First-principles data

Calculations on Mn and O on each other's sites in rock-salt MnO [Fm-3m] (charge: 0) with r²SCAN+U (remark: ends as another defect, in which an exchanged atom lies far from the site that it was given) yield a formation energy of a pair of neighbouring anti-site defects of 11.20 eV.
With r2SCAN, we obtain for a single C ↔ N site swap in C3 N1 Ta4 [Pm-3m, #221] (charge: 0) a formation energy of a pair of neighbouring anti-site defects of -0.43 eV.
With r2SCAN, we obtain for a single S ↔ Zn site swap in pyrite-type zinc disulfide (charge: 0) a formation energy of a pair of neighbouring anti-site defects of 4.35 eV.
With r2SCAN, we obtain for a single Cu ↔ Pt site swap in Cu1 F6 Pt1 [P-1, #2] (charge: 0) a formation energy of a pair of neighbouring anti-site defects of 1.78 eV.
With r2SCAN, we obtain for a single Cu ↔ Zn site swap in Ca2 Cu2 Zn15 [R-3m, #166] (charge: 0) a formation energy of a pair of neighbouring anti-site defects of -0.26 eV.
With r²SCAN+rVV10, we obtain for As and In on each other's sites in In4AsP3 [P-43m] (charge: 0) a formation energy of a pair of neighbouring anti-site defects of 3.42 eV.
With r2SCAN, we obtain for In and Zn on each other's sites in spinel ZnIn2O4 [Fd-3m] (charge: 0) a formation energy of a pair of neighbouring anti-site defects of 0.42 eV.
Calculations on a single Tc ↔ V site swap in CsCl-type VTc (charge: 0) with r2SCAN yield a formation energy of a pair of neighbouring anti-site defects of 1.26 eV.
With r2SCAN, we obtain for a single Ti ↔ Zn site swap in N1 Ti3 Zn3 [Fd-3m, #227] (charge: 0) a formation energy of a pair of neighbouring anti-site defects of 3.15 eV.
Calculations on a single Sc ↔ Ta site swap in ScTaO4 (scandium tantalate) [Pnc2, #30] (charge: 0) with r2SCAN yield a formation energy of a pair of neighbouring anti-site defects of 0.50 eV.
With r2SCAN, we obtain for Mg and Sn on each other's sites in MgSnN2 [Pna21] (charge: 0) a formation energy of a pair of neighbouring anti-site defects of 1.30 eV.
Calculations on a single In ↔ Sn site swap in As4 In2 Sn1 Zn1 [I-42m, #121] (charge: 0) with r²SCAN+rVV10 yield a formation energy of a pair of neighbouring anti-site defects of 0.13 eV.
Calculations on a single Er ↔ Si site swap in ErSi (erbium monosilicide) [Cmcm, #63] (charge: 0) with r2SCAN yield a formation energy of a pair of neighbouring anti-site defects of 5.03 eV.
With r²SCAN+U, we obtain for a single Ca ↔ Ti site swap in Ca1 F5 Ti1 [C2/c, #15] (charge: 0) a formation energy of a pair of neighbouring anti-site defects of 1.70 eV.
Calculations on F and O on each other's sites in Y(SeO3)F [P21/m] (charge: 0) with r2SCAN yield a formation energy of a pair of neighbouring anti-site defects of 2.32 eV.
With r²SCAN+U, we obtain for a single Co ↔ K site swap in Co1 K1 O9 P3 [P-6c2, #188] (charge: 0) a formation energy of a pair of neighbouring anti-site defects of 2.96 eV.